Simulation summary

r²SCAN on r²SCAN+rVV10 geometries predicts that an F atom (in C2HF3O2; bonded to C; one of 3 alike) of reacted CF3COOH (turned into C3H4F3O2 (with CH3 from the slab, on Si)) on TMS-silylated amorphous SiO2 with 2.1 O-SiMe3 and 2.1 OH per nm² (coverage = 0.69/nm2) (remark: one small patch, and a learned potential made the glass; the surface is metastable, as it has a lower form; other products may be lower) has a ground-state Bader charge of F of -0.67 e, a final-state Bader charge of F, including the core-hole charge of 0.07 e and a core-hole-induced increase in the adsorbate's Bader electron count (overestimates CT) of 0.13.
r2SCAN meta-GGA predicts that Pt substituted at the Ni position in non-crystalline Ni50Zr50 (site average) (remark: this method missed its lab check; a learned potential made the glass; only 2 sites gave a value; sites were chosen for an easy hop of the host's atom) has a vacancy-hop activation energy relative to Ni self-diffusion (migration barrier difference minus binding energy) of -0.18 eV.